First-principles data

According to HSE06 on r2SCAN geometries, an O atom (bonded to 2 In, 1 Ga and 1 Zn; 3.86 Å from the defect) at interstitial H (charge -1; as a hydroxyl; nearest metals Ga at 2.4 Å, In at 2.6 Å, In at 2.6 Å, In at 2.6 Å and In at 2.9 Å) in a-In–Ga–Zn–O with cation ratio In:Ga:Zn = 2:2:1 (remark: such values missed their lab check; a learned potential made the glass; it may ionize in a larger cell; metals trap two of the electrons, and in HSE06 such forms are almost never as stable as charge +1) has an electric quadrupole coupling constant C_Q of the O-17 nucleus of 2.14 MHz.